Computed values

YHf2N3 (Immm)
functional: r²SCAN
electronic density of states near the Fermi level (within about 0.4 eV): 0.239 states/eV per atom

W2TiSi2C5 (R3m), neutral tungsten-on-silicon antisite (W(Si)) (site 1 of 2), supercell size: 40 atoms
functional: HSE12s
electronic density of states near the Fermi level (within about 0.4 eV): 0.274 states/eV per atom

FeCo5Ga6 (C2/m), Si substituting for Ga (next to 6 Co and 2 Fe), 1 in 12
functional: HISS
electronic density of states near the Fermi level (within about 0.4 eV): 0.154 states/eV per atom

La4GaSb (C2/c), neutral gallium monovacancy (V(Ga)), supercell size: 24 atoms
functional: mBEEF
electronic density of states near the Fermi level (within about 0.4 eV): 1.138 states/eV per atom